{"formula": "CeRh", "sg": "Cmcm, No. 63", "xc": "r2SCAN meta-GGA", "resistivity at 300 K [μΩ cm]": 25}
{"formula": "Tl2Cu2Hf3Se8", "sg": "C2/m, No. 12", "xc": "r2SCAN+rVV10", "density [g/cm³]": 7.86, "energy above competing phases [meV/atom]": -1, "cohesive energy [eV/atom]": 4.75}